Calculated properties

Mg3MoN4 (P-1); r2SCAN; calculated band gap: 0.69 eV
Li10Fe6V(PO4)8 (P1); r2SCAN+U; bulk modulus: 91 GPa
TiFe$_2$ (P6$_3$/mmc, No. 194); r2SCAN; magnetic moment: 1.13 μB per atom
Cu$_5$Si$_2$ (Pmmn, No. 59); r2SCAN; volume: 12.0 Å³ per atom
layered hexagonal AlN; DD-r2SCANH; excess of the least direct gap over the band gap by DD-r2SCANH: 0.00 eV
SrAlO$_2$F (Pna2$_1$, No. 33); r2SCAN; magnetic moment: 0.00 μB per atom
TiWSi (Fddd); r2SCAN; formation energy: -0.51 eV per atom
Zn2GaMoO5 (P3m1); spin-polarised G₀W₀@HSE06; margin from the conduction edge up to the lowest empty d level by G0W0 from HSE06: 2.13 eV
MgNb$_2$O$_6$ (P3, No. 143), (11$\bar{2}$0) facet; r2SCAN; surface energy: 0.97 J/m²
Rb$_3$K(BF$_4$)$_4$ (Pm, No. 6); r2SCAN; volume: 14.7 Å³ per atom
rock-salt LiBr, (311) facet; r2SCAN; surface energy: 0.26 J/m²
RaRhCuH$_6$ (C2/m, No. 12); r2SCAN; formation energy: -0.37 eV per atom
Bi$_2$InTe$_3$ (R$\bar{3}$m, No. 166); r2SCAN+rVV10; magnetic moment: 0.00 μB per atom
Be$_3$WN$_4$ (P$\bar{4}$3m, No. 215); r2SCAN; formation energy: -0.95 eV per atom
Ti4Cr2SiC5 (P63/mmc), double counting: fixed, bands: r2scan, kelvin: 600; r2SCAN+DMFT at 600 K with a fixed double counting, paramagnetic; paramagnet's gap by DMFT: 0.0 eV; paramagnet's largest lasting local moment along one axis by DMFT: 0.84 μB; largest instantaneous local moment along one axis by DMFT: 2.06 μB
cubic LaCuO$_3$; r2SCAN+U; gain of the lowest order found, collinear or not, over the try's own: 0.0 meV per magnetic atom; gain of a non-collinear order with the crystal held: 0.0 meV per magnetic atom; gain of a non-collinear order over the lowest collinear one: 0.0 meV per magnetic atom; gain of a non-coplanar order over the lowest flat or collinear one: 0.0 meV per magnetic atom; lead of the lowest order, collinear or not, over parallel spins: 137 meV per magnetic atom; magnetisation with spins free to turn: 0.00 T